Crystal & System & Theory & Remark & Result \\
\hline
bare TiN(100) & reaction Mo(cht)(CO)3 → C10H7MoO3* + H* (by C-H scission, on the surface's metal atoms; Mo(cht)(CO)3 = tricarbonyl(cycloheptatriene)molybdenum) at a full inhibitor layer of acetylacetone (enol) (bound by Hacac → C5H7O2* + ½ H2; 3.4 per nm²), less one molecule per cell,, 1.78 nm² cell, gas at 10 Pa & transition-state theory on optB88-vdW//r2SCAN+rVV10 & not checked against measurements; a product has no bond to the surface, and might desorb; an unconfirmed saddle; assumes that the H is carried off; with estimated vibrations & log10 of the net rate per site in s⁻¹, ignoring competing reactions (150 °C) -20.6; log10 of the net rate per site in s⁻¹, ignoring competing reactions (250 °C) -17.3; log10 of the net rate per site in s⁻¹, ignoring competing reactions (350 °C) -15.0 \\
monoclinic HfO$_2$(001) (aminated, bridging NH$_2$: 3.8 nm⁻², bridging OH: 3.8 nm⁻²) & reaction O-H* + HfCl4 → O-HfCl3* + HCl at a full inhibitor layer of butanethiol (bound by BuSH + NH2* → C4H9S* + NH3; 3.8 per nm²), 1.06 nm² surface unit cell, gas-phase pressure of 10 Pa & transition-state theory on ωB97M-V//r2SCAN+rVV10 & not checked against measurements; from a constrained structure, not a true saddle; other bonds change too; the slab has a lower form; the top is only an upper limit; the top may be a constrained point on the way into the layer; with estimated vibrations & log10 of the net rate per site in s⁻¹, ignoring competing reactions (150 °C) -1.3; log10 of the net rate per site in s⁻¹, ignoring competing reactions (250 °C) -1.2; log10 of the net rate per site in s⁻¹, ignoring competing reactions (350 °C) -1.1 \\
methyl-modified amorphous SiO$_2$ (SiOCH surrogate, 2.8 Si-CH$_3$ and 1.4 OH groups/nm²) with O-H* converted to O-WCl$_4$* by WCl$_5$ through HCl elimination & reaction WCl4* + H2 → WHCl3* + HCl, 1.45 nm² surface unit cell, gas-phase pressure of 10 Pa & transition-state theory on optB88-vdW//r2SCAN+rVV10 & not checked against measurements; one patch of a glass that a learned potential made; the reference surface relaxed to a lower form; the slab may have a lower form & log10 of the net rate per site in s⁻¹, ignoring competing reactions (150 °C) -10.0; log10 of the net rate per site in s⁻¹, ignoring competing reactions (250 °C) -7.6; log10 of the net rate per site in s⁻¹, ignoring competing reactions (350 °C) -6.0; log10 of the net rate per site in s⁻¹, ignoring competing reactions (450 °C) -4.8 \\
O-precovered Ru(0001) (θ = 0.25 ML, hcp hollows, 2×2 structure) & reaction MoCl5 → MoCl4* + Cl* at a full inhibitor layer of (dimethylamino)trimethylsilane (bound by SiMe3(NMe2) → SiC3H9* + C2H6N*; 1.1 per nm²), less one molecule per cell,, 1.76 nm² surface unit cell, gas-phase pressure of 10 Pa & transition-state theory on rev-vdW-DF2//r2SCAN+rVV10 & not checked against measurements; an unconfirmed saddle; other bonds change too; the product can fall back, so it assumes a further step that takes 1 s; with estimated vibrations & log10 of the net rate per site in s⁻¹, ignoring competing reactions (250 °C) 2.7; log10 of the net rate per site in s⁻¹, ignoring competing reactions (400 °C) 2.2; log10 of the net rate per site in s⁻¹, ignoring competing reactions (550 °C) 2.0 \\
Cu (111), bare & reaction Ru(EtCp)2 → Ru(EtCp)* + EtCp* (Ru(EtCp)2 = bis(ethylcyclopentadienyl)ruthenium) at a full inhibitor layer of imidazole (bound by imidazole → C3H3N2* + ½ H2; 6.1 per nm²), 1.48 nm² surface unit cell, gas-phase pressure of 10 Pa & transition-state theory on r2SCAN+rVV10 & not checked against measurements; a surface atom is drawn up, over an unknown barrier; from a constrained structure, not a true saddle; the final products' energy is unknown; with estimated vibrations & log10 of the net rate per site in s⁻¹, ignoring competing reactions (150 °C) -48.8; log10 of the net rate per site in s⁻¹, ignoring competing reactions (250 °C) -39.6; log10 of the net rate per site in s⁻¹, ignoring competing reactions (350 °C) -33.3 \\
W (110), bare & reaction [C4H9S]* + Si(OH)(OtBu)3 → OH* + [C4H9S]Si(OtBu)3 (Si(OH)(OtBu)3 = tris(tert-butoxy)(hydroxy)silane) at a full inhibitor layer of butanethiol (bound by BuSH → C4H9S* + ½ H2; 6.1 per nm²), 1.48 nm² surface unit cell, gas-phase pressure of 10 Pa & transition-state theory on rev-vdW-DF2//r2SCAN+rVV10 & not checked against measurements; a surface atom is drawn up, over an unknown barrier; an inhibitor lifts off the surface, over an unknown barrier; from a constrained structure, not a true saddle; the final products' energy is unknown; with estimated vibrations & log10 of the net rate per site in s⁻¹, ignoring competing reactions (150 °C) -141.8; log10 of the net rate per site in s⁻¹, ignoring competing reactions (250 °C) -115.6; log10 of the net rate per site in s⁻¹, ignoring competing reactions (350 °C) -97.7 \\
amorphous MoO3 with 4.1 OH per nm² (a model of molybdenum's native oxide) & reaction C6H11* + H2 → C6H12 + H* at a full inhibitor layer of 3-hexyne (bound by hexyne + H* → C6H11*; 2.7 per nm²), 1.46 nm² cell, gas at 10 Pa & transition-state theory on HSE06-D3(BJ)//r2SCAN+rVV10 & r2SCAN+rVV10 missed its lab check on layers' densities and losses; one patch of a glass that a learned potential made; the loss may only thin the layer & log10 of the net rate per site in s⁻¹, ignoring competing reactions (150 °C) -16.6; log10 of the net rate per site in s⁻¹, ignoring competing reactions (250 °C) -12.7; log10 of the net rate per site in s⁻¹, ignoring competing reactions (350 °C) -10.1; log10 of the net rate per site in s⁻¹, ignoring competing reactions (450 °C) -8.2 \\
non-crystalline Al$_2$O$_3$ with 7.2 surface OH groups per square nanometer & reaction O-H* + RuO4 → O-RuO3(OH)*, 1.11 nm² surface unit cell, gas-phase pressure of 10 Pa & transition-state theory on r2SCAN+rVV10 & this method missed its lab check on sticking probabilities; includes a surface proton's move; one patch of a glass that a learned potential made; the product can fall back, so it assumes a further step that takes 1 s; the slab has a lower form & log10 of the net rate per site in s⁻¹, ignoring competing reactions (150 °C) -10.2; log10 of the net rate per site in s⁻¹, ignoring competing reactions (250 °C) -10.9; log10 of the net rate per site in s⁻¹, ignoring competing reactions (350 °C) -11.3; log10 of the net rate per site in s⁻¹, ignoring competing reactions (450 °C) -11.6 \\
Mo (110), bare & reaction Ru(tmm)(CO)3 → Ru(tmm)(CO)2* + CO* (Ru(tmm)(CO)3 = tricarbonyl(trimethylenemethane)ruthenium) at a full inhibitor layer of acetic acid (bound by AcOH → C2H3O* + O* + ½ H2; 3.9 per nm²), less one molecule per cell,, 1.54 nm² surface unit cell, gas-phase pressure of 10 Pa & transition-state theory on r2SCAN+rVV10 & not checked against measurements; from a constrained structure, not a true saddle; the inhibitors move aside, over an unknown barrier; the top is only an upper limit; the top may be a constrained point on the way into the layer; with estimated vibrations & log10 of the net rate per site in s⁻¹, ignoring competing reactions (150 °C) -9.8; log10 of the net rate per site in s⁻¹, ignoring competing reactions (250 °C) -8.4; log10 of the net rate per site in s⁻¹, ignoring competing reactions (350 °C) -7.5 \\